1T-HfS2 (space group P-3m1), Co atom occupying a Hf lattice site by DD-RSH-CAM => dNN(Co–S) at q = 0 2.45 angstrom, magnitude of the Co displacement from its lattice site for defect charge 0 0.17 angstrom, dNN(Co–S) at q = -1 2.45 angstrom, magnitude of the Co displacement from its lattice site for defect charge -1 0.00 angstrom, dNN(Co–S) at q = -2 2.56 angstrom, magnitude of the Co displacement from its lattice site for defect charge -2 0.00 angstrom